According to DFT (r2SCAN), orthorhombic AgCu2GaTe4 (Fmm2) has an average DOS within approximately ±0.4 eV of the Fermi level of 0.560 states/eV per atom.
At the LAK level, hexagonal Ta2WMoSe8 (P-6m2) (uniaxially strained by +1.6% along [11-20]) shows an average DOS within approximately ±0.4 eV of the Fermi level of 0.338 states/eV per atom.
At the BEEF-vdW level, monoclinic FePt3Ni8 (P2/m) ((100) in-plane biaxial strain of +3%) shows an average DOS within approximately ±0.4 eV of the Fermi level of 1.284 states/eV per atom, a spin polarization near the Fermi level of -54.60 % and a largest atomic spin magnetic moment of 2.958 μB.
At the DFT-PBEsol level, orthorhombic TaAl2 (Pnma) shows an average DOS within approximately ±0.4 eV of the Fermi level of 0.403 states/eV per atom and a structural energy difference relative to the P6422 form of -216.1 meV/atom.
According to hybrid DFT (HSE06), hexagonal ZrW2AlC2 (P63/mmc) (remark: doubtful: the average over energy may be far from the value at the Fermi level itself, and can even change the other way) has an average DOS within approximately ±0.4 eV of the Fermi level of 0.347 states/eV per atom.
According to DFT-PBEsol, orthorhombic BeCu2PbSe4 (Ama2) has an average DOS within approximately ±0.4 eV of the Fermi level of 0.416 states/eV per atom and an energy relative to the ordered I-42m structure of 20.97 meV/atom.
According to hybrid DFT (HSE06), trigonal Ta2TiSiC4 (P3m1) (P3m1-ordered, unlike-pair fraction 40%) has an average DOS within approximately ±0.4 eV of the Fermi level of 0.308 states/eV per atom.
At the SG4 level, tetragonal HfZrAg (P4/nmm) shows an average DOS within approximately ±0.4 eV of the Fermi level of 0.680 states/eV per atom.
According to DFT (LDA), monoclinic SnPt3Te8 (C2/m) has an average DOS within approximately ±0.4 eV of the Fermi level of 0.382 states/eV per atom.
According to HISS, orthorhombic Fe2Au5Si (Pbam) (remark: not the ground state) has an average DOS within approximately ±0.4 eV of the Fermi level of 0.261 states/eV per atom, a spin polarization near the Fermi level of -12.47 % and a largest atomic spin magnetic moment of 3.166 μB.
At the OFR2 level, trigonal In5AlN4P2 (P3m1) (uniaxially strained by +2% along [11-20]) shows an average DOS within approximately ±0.4 eV of the Fermi level of 0.089 states/eV per atom.
According to HSE12s, L12 TiPd3 (remark: doubtful: the average over energy may be far from the value at the Fermi level itself, and can even change the other way) has an average DOS within approximately ±0.4 eV of the Fermi level of 0.549 states/eV per atom.
At the DFT-PBEsol level, ZrTiVN3 (P-3m1) (P-3m1 order with 0% unlike pairs) shows an average DOS within approximately ±0.4 eV of the Fermi level of 0.561 states/eV per atom and an energy relative to the ordered P3m1 structure of 5.818 meV/atom.
According to DFT (LDA), tetragonal V12Cu3Ni (I4/mmm) has an average DOS within approximately ±0.4 eV of the Fermi level of 1.092 states/eV per atom.
At the vdW-DF-cx level, rhombohedral Bi2Sn3Sb6 (R3m) shows an average DOS within approximately ±0.4 eV of the Fermi level of 0.385 states/eV per atom.
According to DFT (r2SCAN), orthorhombic MnFe2Ni2Ir7 (Cmm2) has an average DOS within approximately ±0.4 eV of the Fermi level of 0.941 states/eV per atom, a spin polarization near the Fermi level of 2.58 % and a largest atomic spin magnetic moment of 3.286 μB.